Calculated properties

Ca2Rh4Sn3Sb in P-4m2 by DFT-r2SCAN → Bader volume averaged over Ca sites 14.6 Å³, Bader volume averaged over Rh sites 23.5 Å³, Bader volume averaged over Sn sites 22.2 Å³, Bader volume averaged over Sb sites 23.7 Å³
magnesium indium germanide (MgIn2Ge) in P4/mmm by DFT-r2SCAN → Bader volume averaged over Mg sites 7.5 Å³, Bader volume averaged over In sites 26.5 Å³, Bader volume averaged over Ge sites 28.6 Å³
Te2Br in Pnma by r²SCAN+rVV10 → Bader volume averaged over Te sites 32.7 Å³, Bader volume averaged over Br sites 34.7 Å³
K3Li2RhF9 in P-3m1 by DFT-r2SCAN → Bader volume averaged over K sites 18.0 Å³, Bader volume averaged over Li sites 3.1 Å³, Bader volume averaged over Rh sites 10.2 Å³, Bader volume averaged over F sites 14.5 Å³
NaSr2CrF8 in P21/c by r²SCAN+U → Bader volume averaged over Na sites 8.4 Å³, Bader volume averaged over Sr sites 16.0 Å³, Bader volume averaged over Cr sites 7.5 Å³, Bader volume averaged over F sites 14.7 Å³
Sc2Fe2Ga intermetallic in Immm by DFT-r2SCAN → Bader volume averaged over Sc sites 11.9 Å³, Bader volume averaged over Fe sites 19.8 Å³, Bader volume averaged over Ga sites 20.2 Å³
Fe2ZrGa intermetallic in Pmma by DFT-r2SCAN → Bader volume averaged over Fe sites 13.3 Å³, Bader volume averaged over Zr sites 15.4 Å³, Bader volume averaged over Ga sites 18.9 Å³
La2Au3Zn5 intermetallic in Ibam by DFT-r2SCAN → Bader volume averaged over La sites 22.4 Å³, Bader volume averaged over Au sites 25.9 Å³, Bader volume averaged over Zn sites 16.1 Å³
strontium lead mercury chloride (SrPbHgCl6) in P-31c by r²SCAN+rVV10 → Bader volume averaged over Sr sites 18.9 Å³, Bader volume averaged over Pb sites 24.5 Å³, Bader volume averaged over Hg sites 19.7 Å³, Bader volume averaged over Cl sites 33.4 Å³
Cu6MgOF11 in P1 by r²SCAN+U → Bader volume averaged over Cu sites 10.1 Å³, Bader volume averaged over Mg sites 4.5 Å³, Bader volume averaged over O sites 11.3 Å³, Bader volume averaged over F sites 13.6 Å³
Pd6Zn5 intermetallic in Immm by DFT-r2SCAN → Bader volume averaged over Pd sites 17.5 Å³, Bader volume averaged over Zn sites 11.0 Å³
Ir4PdGa5 intermetallic in P4/mmm by DFT-r2SCAN → Bader volume averaged over Ir sites 18.0 Å³, Bader volume averaged over Pd sites 16.7 Å³, Bader volume averaged over Ga sites 10.3 Å³
BaAg2Au intermetallic in R-3m by DFT-r2SCAN → Bader volume averaged over Ba sites 29.5 Å³, Bader volume averaged over Ag sites 24.6 Å³, Bader volume averaged over Au sites 28.9 Å³
manganese indium zirconium selenide (MnInZrSe3) in Cmcm by DFT-r2SCAN → Bader volume averaged over Mn sites 13.3 Å³, Bader volume averaged over In sites 27.3 Å³, Bader volume averaged over Zr sites 14.3 Å³, Bader volume averaged over Se sites 30.2 Å³
zirconium cobalt zinc boride (Zr2Co5ZnB2) in P4/mbm by DFT-r2SCAN → Bader volume averaged over Zr sites 12.1 Å³, Bader volume averaged over Co sites 12.2 Å³, Bader volume averaged over Zn sites 12.8 Å³, Bader volume averaged over B sites 8.4 Å³
strontium magnesium cobalt fluoride (SrMgCo2F8) in P2/m by r²SCAN+U → Bader volume averaged over Sr sites 16.2 Å³, Bader volume averaged over Mg sites 4.6 Å³, Bader volume averaged over Co sites 9.9 Å³, Bader volume averaged over F sites 14.5 Å³
dwornikite (NiSO4·H2O) by r²SCAN+U → Bader volume averaged over Ni sites 8.8 Å³, Bader volume averaged over H sites 1.5 Å³, Bader volume averaged over S sites 3.4 Å³, Bader volume averaged over O sites 14.1 Å³
Ba6Y2PtRu3O18 in P3m1 by DFT-r2SCAN → Bader volume averaged over Ba sites 23.0 Å³, Bader volume averaged over Y sites 11.6 Å³, Bader volume averaged over Pt sites 11.9 Å³, Bader volume averaged over Ru sites 9.8 Å³, Bader volume averaged over O sites 13.2 Å³
Sc2Hf5Zr5 in C2/m by DFT-r2SCAN → Bader volume averaged over Sc sites 13.4 Å³, Bader volume averaged over Hf sites 26.4 Å³, Bader volume averaged over Zr sites 23.6 Å³
CsPaOSe2 in P2_1/m by r²SCAN+rVV10 → Bader volume averaged over Cs sites 38.4 Å³, Bader volume averaged over Pa sites 19.9 Å³, Bader volume averaged over O sites 19.1 Å³, Bader volume averaged over Se sites 39.7 Å³
lanthanum palladium oxide (La2PdO4) in P4/ncc by DFT-r2SCAN → Bader volume averaged over La sites 19.4 Å³, Bader volume averaged over Pd sites 16.7 Å³, Bader volume averaged over O sites 14.3 Å³
Hf4Co3Rh intermetallic in R-3m by DFT-r2SCAN → Bader volume averaged over Hf sites 13.9 Å³, Bader volume averaged over Co sites 17.4 Å³, Bader volume averaged over Rh sites 22.5 Å³
cadmium chromium plutonium oxide (CdCrPuO6) in P-31c by r²SCAN+U → Bader volume averaged over Cd sites 14.4 Å³, Bader volume averaged over Cr sites 7.5 Å³, Bader volume averaged over Pu sites 13.3 Å³, Bader volume averaged over O sites 13.1 Å³
NiRhIr6 intermetallic in P4/mmm by DFT-r2SCAN → Bader volume averaged over Ni sites 9.5 Å³, Bader volume averaged over Rh sites 12.5 Å³, Bader volume averaged over Ir sites 14.7 Å³
Sr6P3O in Cmc2_1 by r²SCAN+rVV10 → Bader volume averaged over Sr sites 22.9 Å³, Bader volume averaged over P sites 49.5 Å³, Bader volume averaged over O sites 22.5 Å³
MnNi6Zn2 intermetallic in Fmmm by DFT-r2SCAN → Bader volume averaged over Mn sites 10.5 Å³, Bader volume averaged over Ni sites 11.5 Å³, Bader volume averaged over Zn sites 11.2 Å³
NaMgIn(SO4)3 in R3c by DFT-r2SCAN → Bader volume averaged over Na sites 9.5 Å³, Bader volume averaged over Mg sites 4.8 Å³, Bader volume averaged over In sites 11.2 Å³, Bader volume averaged over S sites 3.4 Å³, Bader volume averaged over O sites 16.6 Å³
C12H16Br2N4NiO4 in P21/c by r²SCAN+rVV10 → Bader volume averaged over N sites 14.5 Å³, Bader volume averaged over H sites 4.4 Å³, Bader volume averaged over Ni sites 8.9 Å³, Bader volume averaged over C sites 9.7 Å³, Bader volume averaged over O sites 17.4 Å³, Bader volume averaged over Br sites 39.1 Å³
TeSe in Pmmn by r²SCAN+rVV10 → Bader volume averaged over Te sites 35.9 Å³, Bader volume averaged over Se sites 31.7 Å³
C21H30AuF6Sb in R3 by r²SCAN+rVV10 → Bader volume averaged over Au sites 19.9 Å³, Bader volume averaged over C sites 8.5 Å³, Bader volume averaged over Sb sites 8.2 Å³, Bader volume averaged over H sites 6.5 Å³, Bader volume averaged over F sites 16.3 Å³
C12H17FN2O3 in P-1 by r²SCAN+rVV10 → Bader volume averaged over C sites 7.5 Å³, Bader volume averaged over H sites 6.5 Å³, Bader volume averaged over O sites 16.6 Å³, Bader volume averaged over N sites 12.1 Å³, Bader volume averaged over F sites 16.2 Å³
zinc manganese oxide (ZnMn3O6) in P2_1/c by r²SCAN+U → Bader volume averaged over Zn sites 9.6 Å³, Bader volume averaged over Mn sites 7.7 Å³, Bader volume averaged over O sites 11.4 Å³